Computed values

Eu4Cl5F3 (space group P-43m) | DFT-PBE (remark: doubtful: it includes the strain energy of another functional's geometry) | EuF2–EuCl2 mixing energy (Fm-3m endmembers as reference) 135.9 meV/atom
Al2Cu (space group P-3m1), substitutional Pd impurity at the Cu site, 1/9 substitution | DFT-PBEsol (remark: doubtful) | electronic DOS in a window of about ±0.4 eV centered on the Fermi energy 0.250 states/eV per atom
TaNbW3 (space group I4mm), (110) surface, 9.1 Å thick film | DFT-PBE | average nearest-neighbor distance 2.711 Å | distance between the top and bottom atomic planes of the slab 6.845 Å | shortest interatomic distance d_min 2.649 Å
Zr2Ni2In (space group P4/mbm), (100) surface, 3.6 Å film | DFT-PBE | calculated energy gap 0.00 eV
Na4BrCl3 (space group Pm-3m) | HSE06@PBE | calculated energy gap 5.95 eV
TiPtSi2 (space group Pmn21), (100) surface, 3.6 Å thick film | DFT (LDA) (remark: doubtful: it includes the strain energy of another functional's geometry) | surface formation energy 1.75 J/m2
Ge (space group Ia-3), As at a substitutional site, 1/32 substitution | GFN1-xTB (tight binding) | electronic DOS in a window of about ±0.4 eV centered on the Fermi energy 0.282 states/eV per atom
CdZnO2 (space group Cm), neutral Cd-on-Zn antisite (site 2 of 3), 36-atom cell | DFT-PBE | calculated energy of the lowest unoccupied state relative to the highest occupied state 0.024 eV | calculated widest DOS gap near the Fermi level E_F 0.206 eV
ScGeBi3Te7 (space group P3m1), neutral Te vacancy (site 7 of 7), 36-site supercell | DFT (LDA) (remark: doubtful: the moment doesn't fit the electron count, so bands are partly filled on this k-mesh) | net spin magnetic moment per cell 0.972 Bohr magnetons | largest on-site spin moment 0.225 Bohr magnetons
Al3As2Sb (space group I-4m2) | DFT-PBEsol | average volume per atom 24.9 Å^3/atom
Ta2NbC2 (space group R-3m), V substituting for Ta, 1 in 14 | DFT-PBE | unit-cell parameter a 3.146 Å | unit-cell edge length c 22.40 Å | mean dopant-site bond length (CN = 3) 2.073 Å | atomic volume change ΔΩ/Ω_0 -0.811 %
MoW2N3 (space group R32) | PET-MAD-S 1.6 (machine-learned potential) | enthalpy of formation -0.27 eV per atom
PdAuSn2 (space group P-3m1), (11-20) surface, 8.5 Å thick film | DFT-PBE | average nearest-neighbor distance 2.748 Å | distance between the top and bottom atomic planes of the slab 6.390 Å | shortest interatomic distance d_min 2.688 Å
SrSnP, (100) film, ~9 Å thick, indexed on the ordered crystal's axes, outermost Sn replaced by Sb | DFT-PBEsol | work function φ 3.68 eV
hexagonal TaSi2, substitutional Ga impurity at the Si site, 16.7% Ga doping | DFT-PBE | electronic DOS in a window of about ±0.4 eV centered on the Fermi energy 0.247 states/eV per atom
alpha-Ga2O3 (space group R-3c) | DFT-PBEsol | highest Gamma-point phonon wavenumber of the calculated cell 669.3 cm^-1